According to r2SCAN, the (0001) face of Ir₂SnPbO₆ (P6₃/m) (remark: may be polar) has a surface energy per unit area of 0.8 J/m².
According to r2SCAN, the (100) surface of PbBrF (Pnma) has a surface energy per unit area of 0.2 J/m².
According to r2SCAN+rVV10, the (010) surface of Al4AsP3 (Amm2) has a surface energy per unit area of 1.1 J/m².
According to r2SCAN, the (100) face of BeB₂C₂ (Pmmn) has a surface energy per unit area of 1.0 J/m².
According to r2SCAN, the (310) face of ordered W₀.₇₅Mo₀.₂₅ (Pm3̄n) has a surface energy per unit area of 3.6 J/m².
At the r2SCAN level, the (102) surface of ZnGa2GeP4 (I-4) shows a surface energy per unit area of 0.9 J/m².
According to r2SCAN+rVV10, the (113̄) face of W₄Ta₃GeSi₁₃ (C2) has a surface energy per unit area of 2.2 J/m².
At the r2SCAN+rVV10 level, the (120) face of SnIn₂MgN₄ (Pmn2₁) shows a surface energy per unit area of 1.8 J/m².
According to r2SCAN+rVV10, the (100) face of tin disulfide (Fd3̄m) has a surface energy per unit area of 0.5 J/m².
According to r2SCAN, the (011̄8) face of strontium arsenate (R3̄m) has a surface energy per unit area of 0.8 J/m².
According to r2SCAN, the (110) face of Be₃CdTe₄ (I4̄2m) has a surface energy per unit area of 0.4 J/m².
According to r2SCAN, the (100) face of melilite-type Be₂Y₂SiO₇ has a surface energy per unit area of 1.4 J/m².
At the r2SCAN+rVV10 level, the (001) surface of ZrSn2Se4 (C2/m) shows a surface energy per unit area of 0.1 J/m².
According to PBEsol, the (001) face of AlMnCaF₇ (P2/m) has a surface energy per unit area of 0.5 J/m².
According to r2SCAN, the (100) face of ordered Hf₀.₇₅Ti₀.₂₅NiGe (P4̄3m) (no spin) (remark: may be polar) has a surface energy per unit area of 2.3 J/m².
According to r2SCAN+rVV10, the (100) face of Y₃NTe₃ (P2₁/c) has a surface energy per unit area of 0.8 J/m².